When a neutral Al vacancy in Pt2Pd5Al (space group Pbam) (32-atom cell, from the pure elements) is calculated with PBEsol, the energy of formation is 4.09 eV.
When the neutral V_Y defect (next to 12 Cu, 1 Mg and 3 Y) in Cu8Y3Mg (space group Cm, No. 8) (36 atoms per supercell, pure elements as reference) is calculated with PET-OMAD-S (machine-learned potential), the energy of formation is 0.85 eV.
We ran PBEsol on the neutral V_Pd defect (4-fold site) in Pd3La2MgAs4 (space group P-4m2, No. 115) (40 atoms per supercell, pure elements as reference) and found that its energy of formation is 1.42 eV.
When a neutral Se-on-Ag antisite (site 2 of 2) in K2Ag2TiSe4 (space group C222) (36-atom cell, from the pure elements) is calculated with PBEsol, the energy of formation is 1.81 eV.
When the neutral He_i defect in ZrBa2S2Te2 (space group I4/mmm, No. 139) (35 atoms per supercell, pure elements as reference) is calculated with r2SCAN, the energy of formation is 0.58 eV.
When the neutral V_In defect (site 1 of 3) in Ga5In3Se6S2 (space group P3m1, No. 156) (48 atoms per supercell, pure elements as reference) is calculated with r2SCAN+D3(BJ), the energy of formation is 2.48 eV.
We ran PBEsol on the neutral V_Se defect (site 1 of 6) in ZnCd5Se6 (space group P3m1, No. 156) (36 atoms per supercell, pure elements as reference) and found that its energy of formation is 2.61 eV.
We ran SG4 on the neutral P_Sb defect (site 2 of 2) in In4P2AsSb (space group Cm, No. 8) (32 atoms per supercell, pure elements as reference) (remark: doubtful: it includes the strain energy of another functional's geometry) and found that its energy of formation is -0.23 eV.
We ran PBEsol on the neutral V_In defect (site 3 of 3) in Bi4Sn2In5 (space group P2/m, No. 10) (33 atoms per supercell, pure elements as reference) and found that its energy of formation is 0.26 eV.
We ran PBEsol on the neutral V_Mn defect in Ga4Co2Mn (space group P4/mmm, No. 123) (28 atoms per supercell, pure elements as reference) (remark: doubtful: it relaxed to a cell whose proportions differ from the given one's by over 8%) and found that its energy of formation is 0.47 eV.
When a neutral Ba vacancy (site 1 of 2) in Ba3YNb2O9 (space group P-3m1) (30-atom cell, from the pure elements) is calculated with HSE06 (remark: doubtful: it includes the strain energy of another functional's geometry), the energy of formation is 2.47 eV.
When the neutral V_Se defect (site 5 of 8) in Sn4ZrS2Se8 (space group P3m1, No. 156) (45 atoms per supercell, pure elements as reference) is calculated with LDA (remark: doubtful: it includes the strain energy of another functional's geometry), the energy of formation is 1.25 eV.
When the neutral Bi_i defect in Sc2PBi (space group R3m, No. 160) (28 atoms per supercell, pure elements as reference) is calculated with r2SCAN, the energy of formation is 1.45 eV.
When the neutral V_Ge defect (site 2 of 5) in Ge13Si (space group R3, No. 146) (42-atom supercell, Si-rich conditions) is calculated with MACE-MPA-0 (machine-learned potential), the energy of formation is 1.84 eV.
When the neutral H_i defect in AlSc5N6 (space group Cmmm, No. 65) (24 atoms per supercell, pure elements as reference) is calculated with r2SCAN, the energy of formation is 1.12 eV.
When the neutral Ga_Sc defect (next to 2 Ga, 1 Se and 3 Te) in GaSc4Te2Se (space group P2/m, No. 10) (32 atoms per supercell, pure elements as reference) is calculated with HSE06 (remark: doubtful: it includes the strain energy of another functional's geometry), the energy of formation is 2.24 eV.